Simulation summary

| compound | symmetry | system | method | remark | result | lab value |
|---|---|---|---|---|---|---|
| BeTe (beryllium telluride) | F-43m | P incorporated on the Te sublattice (P_{Te}), 1/27 substitution | mBEEF | - | computed maximum bandgap in the neighbourhood of the Fermi energy 2.547 eV; computed HOMO-LUMO energy gap ΔE_HL 0.000 eV | undoped BeTe (F-43m): band gap = 2.8 eV |
| Y6MoO12 | R-3 | La incorporated on the Y sublattice (La_{Y}), doped with 5.56% lanthanum | vdW-DF-cx | doubtful: the cell may not be fully relaxed | computed maximum bandgap in the neighbourhood of the Fermi energy 2.423 eV; computed HOMO-LUMO energy gap ΔE_HL 2.423 eV | - |
| K5PtAuO2 | P4/mmm | neutral H interstitial, 36-atom cell | HSE06 | - | computed maximum bandgap in the neighbourhood of the Fermi energy 0.365 eV; computed HOMO-LUMO energy gap ΔE_HL 0.000 eV; cell spin magnetic moment 1 μB; max. atomic spin moment m_s 0.132 μB | - |
| Li2CoGeS4 | Pc | - | SOGGA | - | computed maximum bandgap in the neighbourhood of the Fermi energy 0.370 eV; computed HOMO-LUMO energy gap ΔE_HL 0.370 eV | - |
| ordered In0.6Al0.4Sb | Cm | - | r2SCAN | - | computed maximum bandgap in the neighbourhood of the Fermi energy 0.657 eV; computed HOMO-LUMO energy gap ΔE_HL 0.657 eV | - |
| FrRbMnF6 | F-43m | neutral Rb-on-Fr antisite (Rb_{Fr}), 36 atoms/cell | HSE06 | - | computed maximum bandgap in the neighbourhood of the Fermi energy 5.520 eV; computed HOMO-LUMO energy gap ΔE_HL 5.520 eV; cell spin magnetic moment 12 μB; max. atomic spin moment m_s 2.675 μB | - |
| MgCd3SSe3 | Pm | In incorporated on the Cd sublattice (In_{Cd}) (site 1 of 3), doped with 16.7% indium | HSE06 | - | computed maximum bandgap in the neighbourhood of the Fermi energy 1.581 eV; computed HOMO-LUMO energy gap ΔE_HL 0.000 eV | - |
| AlSb (aluminum antimonide) | - | - | HSE06 | - | computed maximum bandgap in the neighbourhood of the Fermi energy 1.768 eV; computed HOMO-LUMO energy gap ΔE_HL 1.768 eV | band gap = 1.6 eV (zincblende, 0 K) |
| Ge8Ru2AsP7 | P1 | intermediate defect pair | HISS | - | computed maximum bandgap in the neighbourhood of the Fermi energy 2.328 eV; computed HOMO-LUMO energy gap ΔE_HL 2.328 eV | - |
| CaCu2SiS4 | I-42m | neutral vacant Ca site (Va_{Ca}), 32 atoms/cell | DD-r²SCANH | doubtful: the run may have ended in a false, metastable or unconverged electronic or spin state | computed maximum bandgap in the neighbourhood of the Fermi energy 2.953 eV; computed HOMO-LUMO energy gap ΔE_HL 0.000 eV; cell spin magnetic moment 0.250 μB; max. atomic spin moment m_s 0.017 μB | - |
| Ga2Al3N4P | I-4m2 | Si incorporated on the N sublattice (Si_{N}) (next to 4 Al), 1/20 substitution | HSE06 | - | computed maximum bandgap in the neighbourhood of the Fermi energy 0.295 eV; computed HOMO-LUMO energy gap ΔE_HL 0.000 eV | - |
| ScIn3S6 | R3 | Se incorporated on the S sublattice (Se_{S}) (site 2 of 2), 1/18 substitution | B1WC | - | computed maximum bandgap in the neighbourhood of the Fermi energy 2.239 eV; computed HOMO-LUMO energy gap ΔE_HL 2.239 eV | - |
| chalcopyrite CuBSe2 | I-42d | Ge incorporated on the Cu sublattice (Ge_{Cu}), 1/10 substitution | PBEsol | - | computed maximum bandgap in the neighbourhood of the Fermi energy 0.668 eV; computed HOMO-LUMO energy gap ΔE_HL 0.000 eV | - |
| MgB4 (magnesium tetraboride) | Pnma | - | mBJ | - | computed maximum bandgap in the neighbourhood of the Fermi energy 0.511 eV; computed HOMO-LUMO energy gap ΔE_HL 0.511 eV | - |
| InGa3Al2N6 | Pmm2 | O incorporated on the N sublattice (O_{N}) (site 4 of 4), doped with 4.17% oxygen | HSE06 | - | computed maximum bandgap in the neighbourhood of the Fermi energy 2.279 eV; computed HOMO-LUMO energy gap ΔE_HL 0.000 eV | - |
| MnGa2S3Te | P1 | - | PBE0 | - | computed maximum bandgap in the neighbourhood of the Fermi energy 3.318 eV; computed HOMO-LUMO energy gap ΔE_HL 3.318 eV; max. atomic spin moment m_s 4.489 μB | - |
| ordered Sc0.625Al0.375N | P4mm | neutral vacant N site (Va_{N}) (site 5 of 6), 32 atoms/cell | RS-DDH | doubtful | computed maximum bandgap in the neighbourhood of the Fermi energy 0.474 eV; cell spin magnetic moment 0.000 μB; max. atomic spin moment m_s 0.000 μB | - |
| ZrCl2I2 | P2/c | Br substituting for Cl, 1 in 12 | DD-r²SCANH | - | computed maximum bandgap in the neighbourhood of the Fermi energy 3.896 eV; computed HOMO-LUMO energy gap ΔE_HL 3.896 eV | - |
| ZnN6 | P1 | Ni incorporated on the Zn sublattice (Ni_{Zn}), 1/4 substitution | HSE06 | - | computed maximum bandgap in the neighbourhood of the Fermi energy 3.634 eV; computed HOMO-LUMO energy gap ΔE_HL 3.634 eV; cell spin magnetic moment 2 μB; max. atomic spin moment m_s 1.673 μB | - |
| InAl5N5P | Cm | neutral vacant N site (Va_{N}) (site 4 of 5), 36 atoms/cell | HSE06 | - | computed maximum bandgap in the neighbourhood of the Fermi energy 0.887 eV; computed HOMO-LUMO energy gap ΔE_HL 0.000 eV | - |
| InAl3PAs3 | P3m1 | Se incorporated on the P sublattice (Se_{P}) (next to 3 Al and 1 In), 1/6 substitution | HSE06 | - | computed maximum bandgap in the neighbourhood of the Fermi energy 1.410 eV; computed HOMO-LUMO energy gap ΔE_HL 0.000 eV | - |
| zinc-blende cadmium selenide | - | Ca incorporated on the Cd sublattice (Ca_{Cd}), 1/16 substitution | HSE06 | - | computed maximum bandgap in the neighbourhood of the Fermi energy 1.622 eV; computed HOMO-LUMO energy gap ΔE_HL 1.622 eV | undoped CdSe (sphalerite, F-43m): band gap = 1.7 eV (300 K, direct) |
| ordered Mg2.5Zn0.5N2 | Pmmn | - | LDA | - | computed maximum bandgap in the neighbourhood of the Fermi energy 0.847 eV; computed HOMO-LUMO energy gap ΔE_HL 0.847 eV | - |
| Nb2Tl5S4Cl9 | Immm | Si incorporated on the Tl sublattice (Si_{Tl}) (6-fold site), 1/10 substitution | HSE06 | - | computed maximum bandgap in the neighbourhood of the Fermi energy 1.528 eV; computed HOMO-LUMO energy gap ΔE_HL 1.528 eV; cell spin magnetic moment 1 μB; max. atomic spin moment m_s 0.432 μB | - |